DFT results

Q: What does rev-vdW-DF2 give for the band of the Si-H stretch of SiH3 bonded to Si (one mode per cell) at the reacting site before the step SiH3* → SiH* + H2(g) (at two bonded surface atoms (Si-SiH3 and Si-H)) on Si(110) slab with H atoms on the remaining surface sites (1.3 nm² cell) (remark: not checked against measurements)?
A: The infrared intensity I$_{⊥}$ (per cell, field perpendicular to the surface plane) is 0.1 km/mol.

Q: What does r²SCAN+rVV10 give for the band of the wag of CH2 bonded to C and Si (mixed with the rock of CH3 bonded to C; one mode per cell) at the reacting site after the step O-H* + Si(nPr)(OMe)3 → O-Si(nPr)(OMe)2* + MeOH on alpha-cristobalite SiO$_{2}$ (101) surface carrying 4.9 × 10¹⁴ single silanols/cm² (1.6 nm² cell) (remark: not checked against measurements; the product may have lower forms)?
A: The infrared intensity I$_{⊥}$ (per cell, field perpendicular to the surface plane) is 1.9 km/mol.